Calculated properties

[transition-state theory on ωB97M-V//r2SCAN+rVV10] non-crystalline Si3N4 with 4.3 surface NH2 and 4.3 surface NH per square nanometer, reaction Mo(CO)6 → Mo(CO)5* + CO at a full inhibitor layer of 2,2,6,6-tetramethyl-3,5-heptanedione (enol) (bound by Hthd + NH2* → C11H19O2* + NH3; 1.7 per nm²), less one molecule per cell,, 1.16 nm² cell, gas at 10 Pa (remark: not checked against measurements; its edge-sharing tetrahedra may be unusually reactive; one patch of a glass that a learned potential made; the reference layer relaxed to a lower form; the slab has a lower form; with estimated vibrations): Arrhenius activation energy of the surface reaction starting from the adsorbed state at 250 °C = 1.18 eV, lg(k/s⁻¹) for the reaction starting from the adsorbed state, 250 °C = 0.8, log10 of the rate constant of the reverse reaction in s⁻¹ at 250 °C = 8.3, log10 of the reactive sticking coefficient at 250 °C = -9.6
[r2SCAN+rVV10] unsupported (011) nanosheet comprising 6 cationic layers of orthorhombic Pca21-Hf0.5Zr0.5O2, polar axis c, Hf and Zr in alternate planes, bare (remark: not checked against measurements; it may have no barrier to the lower form; only metastable): average metal–oxygen bond distance for O bonded to 2 cations at the negatively poled surface = 2.00 Å, average Bader charge of O bonded to 2 cations at the negative polar face = -1.24 e, average metal–oxygen bond distance for O bonded to 3 cations at the negatively poled surface = 2.12 Å, average Bader charge of O bonded to 3 cations at the negative polar face = -1.31 e
[harmonic transition-state theory on r2SCAN+rVV10//rev-vdW-DF2] *CH3NH2 decomposition to *CH3 + *NH2 over the Ni/Si-terminated (010) facet of NiSi (lattice constants b < a < c) (remark: the same calculation in rev-vdW-DF2 missed its lab check on barriers): log10 of the rate constant of the forward reaction in s⁻¹ at 200 °C = -7.4, log10 of the rate constant of the forward reaction in s⁻¹ at 300 °C = -3.7, log10 of the rate constant of the forward reaction in s⁻¹ at 400 °C = -1.1, base-10 logarithm of the per-site reverse rate constant in s⁻¹ at 300 °C and unit coverages = -13.0, log10 γ at 300 °C, γ = reaction probability per gas-surface collision = -6.9
[harmonic transition-state theory on r2SCAN+rVV10//rev-vdW-DF2] reaction CH3N(C)CH2CN(CH2)CH3* + O* → CH3N(C)CH2CN(CH)CH3* + OH* on the Ni(111) surface (remark: the same calculation in rev-vdW-DF2 missed its lab check on barriers): log10 of the forward rate constant in s⁻¹ at 200 °C, per site at unit coverages = 3.3, log10 of the forward rate constant in s⁻¹ at 300 °C, per site at unit coverages = 5.1, log10 of the forward rate constant in s⁻¹ at 400 °C, per site at unit coverages = 6.4, base-10 logarithm of the per-site reverse rate constant in s⁻¹ at 300 °C and unit coverages = 3.6
[hybrid DFT (HSE06)] monoclinic ZrO2 [P21/c], Fe on Zr's site, charge 0, spin 2, about C1 symmetry, nucleus: O with 1 Fe at 1.88 Å and 2 Zr at 2.10 Å, 1.88 Å from the atom with the most spin (remark: the ground state is unsure): ¹⁷O HFC principal value A_ii (lowest in magnitude) = 4.27 MHz, oxygen-17 hyperfine interaction tensor eigenvalue with the middle absolute value = -6.46 MHz, ¹⁷O principal hyperfine coupling constant (largest in magnitude) = -10.9 MHz, core spin-polarisation contribution to A_iso(¹⁷O) = -1.65 MHz
[DFT-PBEsol] Sn-doped orthorhombic Pbcn HfO2 with 18.8% of cation sites doped, stress-free, one quasi-random Hf26Sn6O64 cell (remark: not checked against measurements): relative energy (polar Pca2_1 phase = 0) = -0.6 meV per formula unit
[r2SCAN ΔSCF on r2SCAN+rVV10 geometries] clean surface of InGaZnO4 in the amorphous phase, Cl atom (in Cl3Si; bonded to Si; one of 2 alike) of reacted SiCl4 (split into Cl3Si (on O and Zn) and Cl (on Ga)), coverage 0.86 per nm² (remark: its lab check passed, but had no case like this; one small patch, and a learned potential made the glass; other products may be lower): E_B(Cl 2p3/2) (adsorbate-free surface E_vac = 0, calibrated to one experimental line) = 205.89 eV
[r2SCAN+rVV10] (2×1)-reconstructed Si(100) surface with each dimer atom capped by one H, C atom (in C4F5; bonded to 2 C and F) of reacted hexafluorobutadiene (split into C4F5 (on Si) and F (on Si)), coverage 0.85 per nm² (remark: other products may be lower): shortest C–C bond length = 1.33 Å, d_max(C–C) = 1.45 Å, bonded C–F distance = 1.36 Å, vertical position with respect to the top non-H surface atom prior to adsorption = 2.6 Å
[DFT-PBEsol] P42/nmc-phase Hf0.5Zr0.5O2 whose cation sites are 6.25% Y and whose O sites are 1.56% vacant, the vacancies compensating the dopant, stress-free, one quasi-random Hf15Zr15Y2O63 cell (remark: the same calculation in r2SCAN+rVV10 missed its lab check): average clamped static dielectric constant = 49.0, smallest principal static relative permittivity, strain-clamped = 22.2, intermediate principal value of the clamped static dielectric tensor = 56.7, largest principal low-frequency dielectric constant, clamped (fixed strain) = 68.2
[PBE0-D3(BJ)//ωB97X-D3(BJ)] gas-phase reaction H2O + Si(OCH3)(OSiH3)3 → Si(OH)(OSiH3)3 + CH3OH, second reactant: a molecular model of a methoxy group; surface modeled: silica (remark: not checked against measurements): heat of reaction ΔH at 298 K = 4.8 kJ/mol
[PBEsol ΔSCF on r2SCAN+rVV10 geometries] bare (111)-oriented rhodium surface, surface Rh atom (bonded to 9 Rh, and to 2 C of the adsorbate; 0.2 Å above the adsorbate-free surface's top heavy atom) beside intact adsorbed C2H4, coverage 1.01 per nm²: binding energy of the Rh 3d5/2 photoemission line (zero at the Fermi level, calibrated using one measured line) = 307.20 eV, XPS chemical shift of Rh 3d5/2 from the substrate component = -0.01 eV
[r2SCAN+rVV10] Ruddlesden-Popper Ca4Hf3O10, stress-free, space group P21/c, the ideal Ruddlesden-Popper cell's axes a ≤ b (remark: this method missed its lab check; the Ruddlesden-Popper cell can't hold tilts that may lower it): frequency of the soft mode polarized along a = 182 cm^-1, wavenumber of the soft transverse optical phonon polarised along b = 182 cm^-1, soft-mode frequency along the c axis = 183 cm^-1, relative contribution of the soft mode to the lattice dielectric constant along a = 0.15, soft-mode dielectric strength normalised to the sum over all polar phonons (E ∥ b) = 0.15, fractional soft-mode contribution to ε_ion along c = 0.24
[LAK + Landauer transport] the (301)[010] symmetric tilt grain boundary in C11b MoSi2 (remark: the same calculation in r2SCAN missed its lab check on pure metals' clean boundaries; sensitive to the cell, as the crystal has few channels): areal resistance = 14.2 fΩ m², mean electron reflection probability = 59.6 %, ballistic Landauer conductance per unit area = 0.04191 ×10¹⁵ S/m²
[DFT (r2SCAN)] F occupying the oxygen site in amorphous 1:3:6 In-Ga-Zn oxide, charge +1, as a fluoride ion, with F bonded to Ga at 1.91 Å, Zn at 2.11 Å, In at 2.43 Å (remark: a learned potential made the glass): largest harmonic vibrational wavenumber with only the defect atoms free to move = 402 cm^-1, Bader partial charge on that fluorine = -0.80 e
[r2SCAN+rVV10] clean (100)-oriented TiN surface, full inhibitor layer of methoxytrimethylsilane (bound by SiMe3(OMe) → SiC4H11O* + ½ H2), 1.78 nm² cell, 2.2 molecules per nm² (remark: this method missed its lab check on layers' densities and losses; its electronic state is in doubt; this layer may not form): total reaction energy of the layer divided by its number of molecules = -0.96 eV, reaction energy for returning the most weakly bound molecule to the layer = -1.06 eV
[r2SCAN+rVV10//rev-vdW-DF2] CH3CHO adsorbed on the Ru(0001) surface (remark: the same calculation in rev-vdW-DF2 missed its lab check): adsorption energy, with more negative values meaning stronger binding = -1.44 eV, ΔE_form with CH4, H2O and H2 gases as the energy reference = 1.43 eV
[r2SCAN ΔSCF on r2SCAN+rVV10 geometries] bare GaN(10-10), F atom (bonded to Ga of the surface) of reacted HF (split into F (on Ga) and H (on N)), coverage 1.01 per nm² (remark: its lab check passed, but had no case like this; other products may be lower): E_B(F 1s) (adsorbate-free surface E_vac = 0, calibrated to one experimental line) = 688.67 eV
[PBE0-D3(BJ)/SMD//B3LYP-D4] Si–N bond rupture upon H3PO4 attack on the silicon nitride model compound Si(NH2)F2-N(SiH3)2 in aqueous media, 3 further explicit waters, etchant at 1 mol/L, associative path (remark: this method missed its lab check): G_rel of the 4th TS (H transfer, 25 °C, zero at separated reactants) = -18.4 kJ/mol, ΔG of adduct intermediate IM4 with respect to the separate reactants at 25 °C = -24.5 kJ/mol, ΔG (separated reactants → TS5, H transfer, T = 25 °C) = -18.6 kJ/mol, Gibbs energy change from the separated reactants to the fifth intermediate (adduct) at 25 °C = -30.8 kJ/mol, relative free energy of TS6 (Si-N scission, 25 °C, isolated reactants = 0) = -11.9 kJ/mol, free energy of the product complex with respect to the isolated reactants at 25 °C = -49.1 kJ/mol
[B3LYP-D4/C-PCM] second transition state in the aqueous cleavage of the Si-C bond of Si(OH)3-CH2Cl (a cluster model of a low-k film, as made or after a plasma) by HF, 3 further explicit waters, etchant at 1 mol/L, associative path; at this point: Si-C breaks and 2 H transfers: d(Si–C) for the bond to the leaving group = 2.779 Å, modulus of the imaginary frequency ω_i = 391 cm^-1
[ωB97M-V/C-PCM//B3LYP-D4] silicon–oxygen bond rupture in a cluster model of P2O5–SiO2 glass, Si(OH)3-OPO(OH)2, on reaction with the HF2⁻ anion in aqueous media, 3 further explicit waters, etchant at 1 mol/L, associative path (remark: this method missed its lab check): Gibbs free energy of the reactant complex relative to the separated reactants at 25 °C = -19.8 kJ/mol, free energy of TS1 with respect to the isolated reactants at 25 °C (Si–F formation with 2 H transfers) = -0.4 kJ/mol, free energy of the adduct intermediate relative to the isolated reactants at 25 °C = -39.3 kJ/mol, Gibbs free energy of TS2 (Si–O bond cleavage) relative to the separated reactants at 25 °C = -2.2 kJ/mol, free energy of the product complex with respect to the isolated reactants at 25 °C = -29.8 kJ/mol
[LAK on r2SCAN geometries] amorphous Ga-Zn oxide (Ga:Zn = 1:5), Ga atom (bonded to 4 O; 2.28 Å from the defect) at interstitial H (charge -1; as a hydroxyl; nearest metals Zn at 2.2 Å, Ga at 2.3 Å, Zn at 2.5 Å, Zn at 2.6 Å and Zn at 2.7 Å) (remark: such values missed their lab check; a learned potential made the glass; metals trap two of the electrons, and in HSE06 such forms are almost never as stable as charge +1; includes a lasting rearrangement of the glass): quadrupole interaction constant C_Q of the ⁷¹Ga nucleus = 20.1 MHz
[rev-vdW-DF2] Zr(NMe2)4 adsorbed on bare Cu(111), coverage 0.67 per nm², intact (remark: the same calculation in r2SCAN+rVV10 missed its lab check): E_ad (negative values indicate attraction to the surface) = -1.58 eV
[DFT (r2SCAN)] Si substituting for Cu at the coincidence interface of Al-terminated θ-CuAl2(001) with O-terminated α-quartz SiO2(0001), most stable site, one solute atom per 1.08 nm², matched at 3:5 surface cells, rotated by 15°, SiO2 strained by 3.5% and -0.4% (remark: an idealized interface, with no sites tried inside the SiO2; the partner has distorted): distance between the silicon solute and its closest copper neighbor = 2.32 Å, distance between the silicon solute and its closest aluminum neighbor = 2.48 Å, distance between the silicon solute and its closest oxygen neighbor = 3.16 Å, silicon solute atomic volume from Voronoi analysis = 15.2 Å^3
[hybrid DFT (HSE06)] sapphire (Al2O3), Mg-H pair (Mg_{Al}–H_{i}), in its lowest form at each charge (remark: not checked against measurements): ΔE_f (q = 0) at a hydrostatic volume change ΔV/V_0 = -1.5% = 152 meV, ΔE_f (q = 0) at a hydrostatic volume change ΔV/V_0 = +1.5% = -152 meV, strain-induced shift in formation energy under -2% in-plane biaxial strain on (001), charge state q = 0 = 319 meV, strain-induced shift in formation energy under +2% in-plane biaxial strain on (001), charge state q = 0 = -331 meV, change in defect formation energy at -1% strain under uniaxial stress along [100] for charge state 0, most favorable orientation = 36 meV, change in defect formation energy at +1% strain under uniaxial stress along [100] for charge state 0, most favorable orientation = -92 meV
[PBEsol (partly with r2SCAN force constants) + T-matrix] cubic BN, Ni-on-B substitution, neutral, 3 unpaired electrons (remark: not checked against measurements; leaves out scattering by the defect's spin or reorientation; from a small supercell, whose images affect the defect strongly): resonance frequency for phonon scattering = 7.0 THz
[RPBE//rev-vdW-DF2] the reaction MoF5* + BH2* → MoF4* + BH2F* on Mo(110) precovered with 23.2 B per nm², 1.12 nm² cell (remark: the clean surface's value is doubtful; the barrier may be too low, as DFT didn't follow the whole path; only an estimate, as no saddle converged; further bonds break past the saddle): transition-state energy relative to that on the clean surface, both referenced to the gas phase = 2.52 eV
[optB88-vdW//r2SCAN+rVV10] amorphous HfO2 surface with an OH density of 6.7 nm⁻², reaction [C6H13S]* + HfCp(NMe2)3 → NMe2* + [C6H13S]Hf(C5H5)(NMe2)2 (HfCp(NMe2)3 = (cyclopentadienyl)tris(dimethylamido)hafnium) at a full inhibitor layer of hexanethiol (bound by HexSH + OH* → C6H13S* + H2O; 4.2 per nm²), 1.19 nm² cell (remark: not checked against measurements; in the adsorbed product the ligand only bridges to the surface; one patch of a glass that a learned potential made; other bonds change too): ΔE_rxn (separated reactants → adsorbed products) = 1.77 eV
[ωB97X-D3(BJ)] gaseous GaMe2(AsH3)⁻, singlet, anion of: (arsine)dimethylgallium: net atomic charge of gallium in the Hirshfeld scheme = -0.14 e, net charge on each methyl ligand from Hirshfeld population analysis = -0.38 e, Hirshfeld charge on the arsine ligand = -0.11 e
[r2SCAN-D4//rev-vdW-DF2] process 2 HfI4(cr) → Hf2I8(g), chain structure, space group C2/c, 4 formula units per primitive cell (remark: the same calculation in rev-vdW-DF2 missed its lab check on differences between like compounds): E_sub (no ZPE or thermal corrections) = 164.7 kJ/mol, enthalpy of sublimation at 298 K = 159.8 kJ/mol
[B3LYP-D4/C-PCM] third transition state in the aqueous cleavage of the Si-O bond of Si(OH)2F-OSi(OH)3 (a cluster model of SiO2) by two HF, 3 further explicit waters, etchant at 1 mol/L, its parts already together, associative path; at this point: Si-O breaks: d(Si–O) for the bond to the leaving group = 2.265 Å, modulus of the imaginary frequency ω_i = 117 cm^-1
[PBEsol ΔSCF on r2SCAN geometries] monoclinic HfO2(010) between Mo(110) electrodes, Mo atom (bonded to 1 O at 2.16 Å and 8 Mo at 2.61 to 3.13 Å; in the electrode's outer plane) in a stack (remark: atoms' shifts narrowly missed their lab check; one small model of the interface): molybdenum 3d5/2 photoelectron binding energy E_b below the Fermi level, calibrated to one experimental reference line = 228.02 eV, ΔBE (Mo 3d, vs. electrode-interior mean) = -0.17 eV, Mo 3d XPS shift (initial-state part, referenced to the average peak position inside the electrode) = -0.05 eV, core-hole screening contribution to the Mo 3d binding energy shift from the average line position inside the electrode = -0.12 eV
[ωB97M-V/SMD//B3LYP-D4] oxidation of the Si–H bond in Si(OH)F2-H by H2O2 in aqueous solution, 3 further explicit waters, etchant at 1 mol/L, multistep oxidation (remark: this method missed its lab check): maximum Gibbs energy rise from the reactants or any minimum to a later transition state at 25 °C = 95.0 kJ/mol, log10 of the pseudo-first-order Eyring rate constant per bond in s⁻¹ at 25 °C and 1 mol/L etchant = -3.8, log_10 of the per-bond second-order Eyring rate constant (M⁻¹ s⁻¹) at 25 °C in the dilute limit = -3.8